Calculated properties

Task: estimate the MACE-MPA-0 (machine-learned potential) result for AlGaB3N2P3 [Cm].
Answer: ΔEf -0.2 eV atom⁻¹

Task: estimate the GGA-PBE result for a two-dimensional structure of Sn3S2Se4 [No. 12] (1 ML) (remark: doubtful: it includes the strain energy of another functional's geometry).
Answer: ΔEf -0.3 eV atom⁻¹

Q: What does optB88-vdW give for ordered In0.5Ga0.5Se [No. 186] (remark: doubtful: it includes the strain energy of another functional's geometry)?
A: The ΔEf is -0.5 eV atom⁻¹.

Task: estimate the SCAN result for ordered GeS0.5Se0.5 [No. 11] (remark: doubtful: it includes the strain energy of another functional's geometry).
Answer: ΔEf -0.2 eV atom⁻¹

Task: estimate the PET-OMAD-S (machine-learned potential) result for Ga3AlP2As2 [Cm].
Answer: ΔEf -0.4 eV atom⁻¹

Q: What does DFT-LDA give for a sheet of SnBiInTe4 [R3m] (1 layer)?
A: The ΔEf is -0.2 eV atom⁻¹.

Task: estimate the GGA-PBEsol result for MgZrO3 [R-3] (remark: doubtful: it includes the strain energy of another functional's geometry).
Answer: ΔEf -3.2 eV atom⁻¹

Q: What does PET-OMAD-S (machine-learned potential) give for Pt5Rh3 [No. 139]?
A: The ΔEf is 0.0 eV atom⁻¹.

Task: estimate the GGA-PBEsol result for WGeSi [No. 63] (remark: doubtful: it includes the strain energy of another functional's geometry).
Answer: ΔEf -0.2 eV atom⁻¹

Q: What does PET-MAD-S 1.6+D3(BJ) (machine-learned potential) give for ordered Ga0.8Al0.2As0.3P0.1Sb0.6 [No. 1]?
A: The ΔEf is -0.3 eV atom⁻¹.

Task: estimate the DFT-LDA result for a two-dimensional structure of PbGeAs2 [No. 8] (1 ML) (remark: doubtful: it includes the strain energy of another functional's geometry).
Answer: ΔEf 0.2 eV atom⁻¹

Task: estimate the PBE+D3(BJ) result for 2H-zinc(II) selenide (remark: doubtful: it includes the strain energy of another functional's geometry).
Answer: ΔEf -0.6 eV atom⁻¹
In the lab, ZnSe (F-43m) shows a formation enthalpy of -163 kJ/mol (298 K).

Q: What does MACE-MPA-0 (machine-learned potential) give for a sheet of r-BN [R3m] (1 layer) (remark: doubtful: it includes the strain energy of another functional's geometry)?
A: The ΔEf is -1.3 eV atom⁻¹.

Q: What does rev-vdW-DF2 give for Sb3GaSe4Te2 [Cm]?
A: The ΔEf is -0.2 eV atom⁻¹.

Task: estimate the PBE+D4 result for Ga4AlAs5 [I-4] (remark: doubtful: it includes the strain energy of another functional's geometry).
Answer: ΔEf -0.3 eV atom⁻¹

Task: estimate the PET-OMAD-S (machine-learned potential) result for Nb6PtAu [Pm-3].
Answer: ΔEf -0.3 eV atom⁻¹